Relaxed structures from a DFT study of the aqueous cleavage of the In-N bond of InCl2(H2O)-NHIn(OH)2(H2O) (a cluster model of InN) by HCl; 3 further explicit waters, its parts already together

They can include metastable forms and fragments. Learned potentials proposed many of the starting structures.

The reactants' complex (3 Cl, 14 H, 2 In, 1 N and 7 O atoms, singlet), relaxed in B3LYP-D4 in a continuum of water:
27
pbc="F F F"
O -0.427 1.561 -0.927
In -1.571 0.272 0.28
O -3.472 0.768 0.836
O -2.517 -0.691 -1.649
N -0.509 -1.609 0.457
In 1.215 -1.719 -0.844
O 2.311 -0.463 0.725
Cl -0.144 -2.605 -2.785
Cl 3.007 -3.314 -0.874
Cl 1.028 -1.265 3.453
O 1.535 2.152 0.746
O 1.417 0.157 -1.97
O -0.535 1.078 2.163
H -0.972 2.108 -1.513
H -3.441 1.265 1.668
H -1.876 -1.246 -2.144
H -2.844 -0.038 -2.289
H -0.195 -1.728 1.431
H 2.109 0.509 0.68
H 2.028 -0.734 1.637
H -1.147 -2.385 0.256
H 0.867 2.175 0.01
H 2.062 2.962 0.689
H 0.656 0.78 -1.65
H 1.295 0.032 -2.925
H 0.225 1.631 1.858
H -0.104 0.347 2.682

The products' complex (3 Cl, 14 H, 2 In, 1 N and 7 O atoms, singlet), relaxed in B3LYP-D4 in a continuum of water:
27
pbc="F F F"
O -0.511 -2.906 -2.586
In -0.411 -1.509 -1.084
O -0.77 -1.628 0.96
O 1.766 -2.016 -0.633
N -2.502 -0.742 -1.444
In -0.491 2.543 1.289
O 1.201 1.765 0.295
Cl -0.367 4.662 -0.041
Cl -2.781 1.975 0.622
Cl -0.215 3.542 3.497
O 2.647 -0.297 1.158
O -0.51 0.517 2.353
O 0.408 0.429 -1.722
H 0.298 0.381 2.874
H -0.159 -2.259 1.37
H 2.349 -1.954 -1.406
H 2.146 -1.387 0.059
H -3.202 -1.454 -1.218
H -2.693 0.077 -0.853
H 1.751 2.495 -0.03
H -2.657 -0.462 -2.417
H 2.114 0.513 0.916
H 2.349 -0.547 2.045
H -0.601 -0.32 1.767
H 0.319 -3.404 -2.632
H 0.736 0.998 -0.923
H -0.212 0.988 -2.218

An intermediate (3 Cl, 14 H, 2 In, 1 N and 7 O atoms, singlet), relaxed in B3LYP-D4 in a continuum of water:
27
pbc="F F F"
O -1.267 -0.564 3.184
In -0.173 -0.401 1.459
O -1.487 -1.937 0.346
O 1.549 -1.484 0.966
N -0.481 1.03 -0.148
In 0.076 0.352 -2.133
O 2.147 -0.071 -1.088
Cl -2.226 0.857 -3.071
Cl -0.016 -2.05 -2.626
Cl 1.334 1.69 -3.714
O 2.746 2.067 0.583
O -3.616 -0.592 -0.539
O 1.154 1.145 2.511
H -1.939 -1.253 3.071
H -1.039 -2.216 -0.476
H 1.321 -2.397 0.737
H -4.371 -1.13 -0.823
H -1.464 1.316 -0.171
H 2.833 -0.433 -1.67
H 2.009 -0.735 -0.316
H 1.801 1.532 1.851
H 2.397 2.891 0.208
H 2.589 1.382 -0.108
H -3.293 -0.155 -1.356
H -2.327 -1.491 0.034
H 0.055 1.878 0.062
H 1.688 0.77 3.229

An intermediate (3 Cl, 14 H, 2 In, 1 N and 7 O atoms, singlet), relaxed in B3LYP-D4 in a continuum of water:
27
pbc="F F F"
O -1.087 1.23 -1.089
In -1.713 -0.087 0.419
O -3.663 -0.269 1.016
O -2.174 -1.733 -1.153
N 0.069 -1.114 1.015
In 1.756 -1.492 -0.387
O 2.565 0.529 0.447
Cl 2.948 -2.781 1.419
Cl 3.732 -1.507 -1.918
Cl 0.481 -3.433 -1.443
O 0.738 2.504 0.344
O 0.865 -0.161 -2.047
O -1.296 1.646 1.934
H -1.799 1.541 -1.667
H -3.846 0.385 1.707
H -2.904 -2.316 -0.889
H -1.402 -2.329 -1.307
H 0.464 -0.618 1.82
H 3.373 0.816 -0.008
H 1.928 1.294 0.377
H -0.194 -2.036 1.374
H 0.079 2.218 -0.348
H 1.002 3.411 0.13
H 0.094 0.432 -1.761
H 1.547 0.429 -2.406
H -0.488 2.105 1.594
H -1.076 1.334 2.827

The products' complex (3 Cl, 14 H, 2 In, 1 N and 7 O atoms, singlet), relaxed in B3LYP-D4 in a continuum of water:
27
pbc="F F F"
O -1.03 -3.646 -0.808
In -0.872 -1.638 -0.38
O -1.103 -0.742 1.494
O 1.337 -2.015 0.351
N -2.992 -1.243 -1.12
In 1.539 2.401 0.628
O 2.154 0.493 -0.532
Cl 2.165 3.747 -1.365
Cl 0.43 4.162 1.991
Cl 3.757 2.364 1.74
O 0.836 0.815 2.069
O -0.485 2.012 -0.387
O -0.023 -0.21 -1.684
H -1.158 1.773 0.271
H -1.967 -0.312 1.576
H 1.835 -1.174 0.246
H 1.38 -2.232 1.296
H -3.692 -1.774 -0.594
H -3.24 -0.253 -1.039
H 2.963 0.597 -1.058
H -3.098 -1.501 -2.105
H 0.669 1.163 2.958
H 0.024 0.226 1.826
H -0.413 1.206 -0.989
H -0.196 -4.091 -0.597
H -0.233 -0.349 -2.619
H 1.412 0.221 -1.17

The reactants' complex (3 Cl, 14 H, 2 In, 1 N and 7 O atoms, singlet), relaxed in B3LYP-D4 in a continuum of water:
27
pbc="F F F"
O 0.979 -2.473 0.848
In -0.19 -0.553 0.374
O -0.702 -1.162 -1.57
O -1.92 -1.769 1.237
N 1.584 0.575 -0.198
In 1.169 2.274 -1.496
O 0.405 0.664 -3.036
Cl 2.616 3.036 -3.295
Cl 1.817 3.979 0.225
Cl -0.382 -3.058 3.61
O -1.557 1.199 0.518
O -0.875 2.762 -1.377
O 0.183 -0.158 2.6
H 0.713 -2.832 1.732
H -1.661 -1.246 -1.675
H -2.254 -2.42 0.597
H -1.625 -2.293 2.027
H 2.22 -0.068 -0.68
H 1.11 0.249 -3.557
H -0.066 -0.09 -2.537
H 2.086 0.896 0.635
H -1.377 1.858 -0.262
H -2.496 0.955 0.479
H 1.939 -2.331 0.899
H -1.322 2.48 -2.19
H 0.036 -0.981 3.131
H -0.428 0.506 2.963
